formula	space group	case	theory	result
Cu2GeS3	Imm2	+2.4% uniaxial strain along [001], other dimensions held	r2SCAN+rVV10	density of electronic states g(E) within roughly 0.2 eV on either side of the Fermi level 0.061 states/eV per atom; strain-induced change in total energy 3.605 meV atom⁻¹; uniaxial stress (+ tensile, − compressive) 2.630 GPa
Al$_{3}$Ag$_{5}$	P4/mmm, no. 123	-	r²SCAN	density of electronic states g(E) within roughly 0.2 eV on either side of the Fermi level 0.249 states/eV per atom
InZn$_{2}$Ti$_{3}$	Cmmm, no. 65	-	HSE	density of electronic states g(E) within roughly 0.2 eV on either side of the Fermi level 0.350 states/eV per atom; spin polarization ratio near the Fermi energy 14.74 %; max. atomic spin moment m$_{s}$ 1.109 μB
ordered Hf$_{0.5}$Zr$_{0.5}$AgCuAl	P$\bar{4}$m2, no. 115	-	HSE12s	density of electronic states g(E) within roughly 0.2 eV on either side of the Fermi level 0.306 states/eV per atom